harmonic transition-state theory on optB88-vdW//rev-vdW-DF2 predicts that the elementary step MoO(OH)N* + H* → MoON* + H2O* on β-Mo2N(001) with mixed Mo/N termination (remark: the same calculation in rev-vdW-DF2 missed its lab check on barriers; the saddle is only one stage's, and another may be higher; DFT didn't follow the whole path) has a lg(k_f/s⁻¹) at 200 °C, site-normalised, unit coverages of -7.3, a lg(k_f/s⁻¹) at 300 °C, site-normalised, unit coverages of -3.7, a lg(k_f/s⁻¹) at 400 °C, site-normalised, unit coverages of -1.1 and a log10 of the reverse reaction rate per site in s⁻¹ at unit coverages and 300 °C of 9.2.